Computed values

- Ti$_{2}$RuPt$_{5}$ (space group Pbam, orthorhombic), neutral titanium-on-ruthenium antisite defect, 32-atom cell, from the pure elements: DFT-HSE06 (remark: doubtful: it includes the strain energy of another functional's geometry) ΔE$_{f}$ -0.7 eV
- (100)-oriented La$_{2}$Fe$_{2}$O$_{3}$S$_{2}$ surface (space group I4/mmm, tetragonal), 3.9 Å film: DFT-HSE06 largest on-site spin moment 3.489 μB
- Ta$_{2}$MoS$_{5}$Se (space group Cm, monoclinic): MS1 (remark: doubtful: it includes the strain energy of another functional's geometry) ΔH$_{f}$ -0.9 eV per atom
- PtCoO2 (space group R-3m), Li substituting for Co, 1 in 7: HSEsol near-Fermi-level density of states (DOS, window half-width ≈ 0.4 eV) 0.203 states/eV per atom
- Cr$_{2}$GaC MAX phase, arsenic incorporated on the gallium sublattice, 1 in 8: DFT-PBEsol lattice parameter a 2.856 angstrom, lattice parameter c 12.22 angstrom, average bond length at the dopant site (12 nearest neighbors) 2.706 angstrom, volume change per atom 0.439 %
- Cu$_{2}$Al$_{3}$ (space group P$\bar{3}$m1, trigonal), vanadium incorporated on the aluminum sublattice (11-fold site), 1 in 18: DFT (LDA) (remark: doubtful: it includes the strain energy of another functional's geometry) substitution energy E$_{sub}$ 0.9 eV
- Hf$_{3}$Ti$_{2}$TaN$_{6}$ (space group C2/m, monoclinic): DFT-PBEsol Debye temperature derived from elastic moduli 587.9 K
- Zr2Ru3PdSi3 (space group Amm2), (010) surface, 16.3 Å film: DFT-HSE06 (remark: doubtful: it includes the strain energy of another functional's geometry) specific surface energy 2.5 J/m²
- (100)-oriented In$_{2}$GeSTe$_{2}$ surface (space group I4mm, tetragonal), 8.4 Å film: DFT-HSE06 calculated band gap 0.3 eV
- Ag3PtF7 (space group Cm), neutral Pt interstitial, 33-atom cell: LC-ωPBE calculated widest gap in the density of states around E$_{F}$ 7.371 eV, calculated energy gap between occupied and unoccupied states 7.371 eV
- Zn2SiO4 (space group I-42d), Ru substituting for Zn, 1 in 16: DFT-PBEsol (remark: doubtful: two programs disagree under PBEsol) largest on-site spin moment 1.278 μB
- CaAu$_{2}$In$_{2}$, (100)-oriented slab, about 9 Å thick (on the ordered crystal's own axes), with Sn for the outermost In: DFT-r2SCAN near-Fermi-level density of states (DOS, window half-width ≈ 0.2 eV) 0.558 states/eV per atom